First-principles data

amorphous phase of In-Ga-Zn-O with 4:1:1 cation stoichiometry, O atom (of those within 4 Å) whose 1s level changes most at an O vacancy (charge +2)
functional: LAK with a full core hole on r²SCAN geometries
remark: such values missed their lab check; a learned potential made the glass; some sites include a lasting rearrangement of the glass
1σ spread in the O K-edge centroid shift across 16 sites: 0.28 eV
first-moment (centroid) shift ΔE of the O K-edge absorption versus the same atom in the defect-free host, mean for the 3 sites coordinated to 2 In and 1 Ga: -0.09 eV
shift of the centroid of the O K-edge absorption (relative to the same atom without the defect, mean over the 3 sites where it's bonded to 2 In, 1 Ga and 1 Zn): -0.13 eV
shift of the centroid of the O K-edge absorption (relative to the same atom without the defect, mean over the 3 sites where it's bonded to 3 In): -0.21 eV

Lu₂ReC₂ (Pnma, No. 62), r2SCAN structure, axes b < a < c
functional: LAK + Boltzmann transport with a constant mean free path
remark: not checked against measurements
transverse orbital magnetoresistance Δρ/ρ at Bλ = 100 T nm (averaged over three axes): 1.2 %
transverse orbital magnetoresistance Δρ/ρ at Bλ = 1000 T nm (averaged over three axes): 33 %
longitudinal orbital MR ratio [ρ(B) − ρ(0)]/ρ(0) at Bℓ = 100 T nm, three-axis mean: 0.57 %
longitudinal orbital MR ratio [ρ(B) − ρ(0)]/ρ(0) at Bℓ = 1000 T nm, three-axis mean: 16 %

α-Al2O3 (R-3c), interstitial As
functional: HSE06
remark: a lower state may be missing; the host's gap may be too narrow; this method missed its lab check
E(+/3+) - E_VBM: 4.26 eV
E_CBM - E(+/3+): 3.85 eV
E(-/+) - E_VBM: 5.74 eV
E_CBM - E(-/+): 2.37 eV

gaseous CuCp(NH3), name: ammine(cyclopentadienyl)copper
functional: binary-encounter-Bethe (BEB) theory on Hartree-Fock orbitals with an ωB97M-V threshold
remark: not checked against measurements; Hartree-Fock's electronic state may differ from DFT's
⟨σ_ion v⟩ for Maxwellian electrons at kT_e = 2 eV: 1.7e-15 m³/s
⟨σ_ion v⟩ for Maxwellian electrons at kT_e = 3 eV: 7.6e-15 m³/s
⟨σ_ion v⟩ for Maxwellian electrons at kT_e = 5 eV: 3.3e-14 m³/s
⟨σ_ion v⟩ for Maxwellian electrons at kT_e = 10 eV: 1.3e-13 m³/s

gas-phase reaction Y(nPr)3 → YH(nPr)2 + propene
functional: transition-state theory on ωB97M(2)//PBE0-D3(BJ)
remark: not checked against measurements; the saddle lies below the separated products
log10[k∞(200 °C)/s⁻¹]: 5.5
log10[k∞(300 °C)/s⁻¹]: 6.9
log10[k∞(400 °C)/s⁻¹]: 7.9

Ta₂C (P3̄m1, No. 164), Ni impurity, rich limits set by the pure elements or spontaneous vacancies, ignoring other compounds
functional: optB86b-vdW on r²SCAN geometries
remark: not checked against measurements
activation energy for interstitial diffusion at equilibrium under Ta-rich conditions, referenced to the most stable site: 3.38 eV
activation energy for interstitial diffusion at equilibrium under C-rich conditions, referenced to the most stable site: 4.38 eV

gaseous AsH2(tBu), name: (tert-butyl)arsine
functional: ωB97M-V//ωB97X-D3(BJ)
vertical ionization potential: 9.07 eV
IP_ad: 8.50 eV

amorphous phase of In-Ga-Zn-O with 2:2:1 cation stoichiometry, Ga atom (bonded to 4 O; 3.71 Å from the defect) at interstitial H (charge -1; as H on metal; nearest metals In at 1.8 Å, Ga at 2.7 Å, In at 2.9 Å, Ga at 3.3 Å and Ga at 3.7 Å)
functional: HSE06 on r²SCAN geometries
remark: such values missed their lab check; a learned potential made the glass; usually not the lowest form at this charge; includes a lasting rearrangement of the glass
quadrupole interaction constant C_Q of the ⁷¹Ga nucleus: -18.4 MHz

formation of 2 carbon adatoms from surface-bound C2 on the rhodium (211) face
functional: harmonic transition-state theory on optB88-vdW//rev-vdW-DF2
remark: the same calculation in rev-vdW-DF2 missed its lab check on barriers
log10 of the forward rate coefficient in s⁻¹ at 200 °C: -2.2
log10 of the forward rate coefficient in s⁻¹ at 300 °C: 0.4
log10 of the forward rate coefficient in s⁻¹ at 400 °C: 2.3
log10 of the reverse rate coefficient in s⁻¹ per surface site at 300 °C, for unit coverages of the reacting species: -3.4

adsorbed CH₃N(CH)CH₂ on Ir(111)
functional: r²SCAN+rVV10//rev-vdW-DF2
remark: the same calculation in rev-vdW-DF2 missed its lab check
E_form (ref. CH₄(g), NH₃(g), H₂(g)): 2.20 eV

a-InGaZnO₄ obtained at a quenching rate of 270 K ps⁻¹, O atom (bonded to 1 Ga and 3 Zn; 3.44 Å from the defect) at interstitial H (charge +1; as a hydroxyl; nearest metals Zn at 2.2 Å, Ga at 2.4 Å, Zn at 2.6 Å, Zn at 2.7 Å and In at 2.7 Å)
functional: r2SCAN
remark: not checked against measurements; a learned potential made the glass; without the cell's charged background, about 0.2 eV higher per unit of positive charge; with the core hole its sign may differ
ΔEB(O 1s, initial state) with respect to the pristine-film O average: -0.15 eV
O 1s binding energy shift in the initial-state approximation, relative to the same atom without the defect: -0.30 eV

the gas-phase ion-pair formation e⁻ + MoO2(OH)2 → MoO(OH)2⁺ + O⁻ + e⁻
functional: CCSD(T)//ωB97X-D3(BJ)
remark: not checked against measurements; some of this molecule's thresholds have a large triples correction
thermochemical threshold at 0 K: 13.14 eV

pristine monoclinic HfO₂(1̄11), surface O atom (bonded to O and 2 Hf; 1.5 Å below the adsorbate-free surface's top heavy atom; one of 2 alike) beside reacted XeF2 (split into Xe (on Hf) and 2 × F (on Hf)), coverage 0.76 per nm²
functional: PBEsol ΔSCF on r²SCAN+rVV10 geometries
remark: its lab check passed, but had no case like this; other products may be lower; less sure, as electrons probably drifted into a level that the hole pulls down
O 1s binding energy (referenced to the vacuum level of the adsorbate-free surface, calibrated to one measured line): 537.34 eV
binding energy offset of the oxygen 1s photoemission peak from the substrate's own peak: 1.69 eV

(101) face of alpha-cristobalite SiO₂ carrying 4.9 hydroxyls per square nanometre as single silanols, O atom (in a molecule with no bond to the surface; bonded to H and C; accepting an H bond from O, donating an H bond to O) of intact adsorbed 2,2,6,6-tetramethyl-3,5-heptanedione (enol), coverage 0.61 per nm²
functional: HSE06 ΔSCF on r²SCAN+rVV10 geometries
remark: not checked against measurements
core-level O 1s binding-energy shift (relative to O bonded to H and C in gaseous Hthd): 0.75 eV

Al(N(CH₃)₂)2(C5H7O2)* → Al(N(CH₃)₂)2* + C5H7O2* on CoAl(110) (Al/Co termination, C5H7O2 = acetylacetonate), acac: acetylacetonate
functional: rev-vdW-DF2
remark: this method puts whole depositions too far uphill
ΔrE for separately adsorbed species: 0.39 eV

the gas-phase reaction Al(Me-amd)I2 → Al(CH3)I2 + CH3NCNCH3, Me-amd: N,N'-dimethylacetamidinate
functional: ωB97M-V//PBE0-D3(BJ)
remark: not checked against measurements
reaction enthalpy at 298 K: 282.9 kJ mol⁻¹

ZrO₂:(Y,V) in the polar Pca2₁ phase, on 3.12% and 3.12% of cation sites respectively, stress-free, one quasi-random Zr30YVO64 cell
functional: LDA
mean static dielectric constant at fixed strain: 27.7
static dielectric constant along the long a axis at fixed strain: 24.9
static dielectric tensor component ε22 at constant strain: 29.1
polar-axis (c) static dielectric constant, strain-clamped: 29.0

TiC (Fm-3m), W on Ti's site
functional: PBEsol on r²SCAN geometries
remark: not checked against measurements
solution energy of W relative to bulk W and bulk Ti: 0.77 eV

a free-standing (0001) film of 9 cation layers cut from layered hexagonal (P63/mmc) AlN, indexed on a 3.3 × 3.3 × 4.1 Å cell, bare
functional: HSE06 on r²SCAN+rVV10 geometries
remark: not checked against measurements
specific surface energy (mean of both faces): 0.88 J/m²
ΔE vs. bulk WZ (P63mc): 342.5 meV per cation
energy of the crystal that it was cut from relative to the bulk wurtzite (P63mc) phase: 227.8 meV per cation
magnitude of the vacuum-level offset between the two faces: 0.00 eV

initially bare wurtzite ZnO(101̄0) with 0.7 O/nm² each replaced by 2 Cl, removal of one surface atom as ZnCl2(g), 1.34 nm² cell
functional: r²SCAN+rVV10
remark: not checked against measurements; an upper bound
ΔE_rem (minimum over sites found, any ligands supplied by the surface): 3.92 eV

cubic zinc-blende Al₀.₆₇Sc₀.₃₃N with Ti substituted on 12.5% of the cation sites and 4.17% of the cation sites left vacant for charge compensation, stress-free, one quasi-random Al24Sc16Ti6N48 cell
functional: HSE06 on r²SCAN+rVV10 geometries
remark: not checked against measurements
valence band edge relative to the wurtzite VBM, with levels aligned at the anions: 0.21 eV
CBM relative to wurtzite CBM (aligned at the anions): -0.72 eV

amorphous phase of In-Ga-Zn-O with 2:3:1 cation stoichiometry, O atom (bonded to 1 In, 1 Ga and 2 Zn; 3.41 Å from the defect) at an O vacancy (charge +2; the missing O was bonded to 1 In, 1 Ga and 1 Zn; nearest metals In at 2.8 Å, Zn at 2.9 Å, Ga at 3.1 Å, In at 3.3 Å and Ga at 3.5 Å)
functional: HSE06 on r²SCAN geometries
remark: such values missed their lab check; a learned potential made the glass; includes a lasting rearrangement of the glass
¹⁷O NMR quadrupolar coupling parameter C_Q: 1.67 MHz

Nb (Im3̄m, No. 229), CTB on (112), after sliding sideways from the ideal structure, under 3% tensile strain along the plane's normal, counting the work against that constant stress
functional: LDA on r²SCAN geometries
remark: not checked against measurements
planar fault energy: 259 mJ/m²

cubic BP, interstitial hydrogen atom, charge +1, no free-carrier scattering, 1e20 defects/cm³
functional: r²SCAN + T-matrix and Boltzmann transport
remark: this method missed its lab check on dopants that give free carriers; rough, as an atom is too loosely held to be harmonic; its structure depends on the supercell's size
lattice thermal conductivity κL at 200 K: 349 W m⁻¹ K⁻¹
lattice thermal conductivity κL at 400 K: 159 W m⁻¹ K⁻¹
lattice thermal conductivity κL at 600 K: 110 W m⁻¹ K⁻¹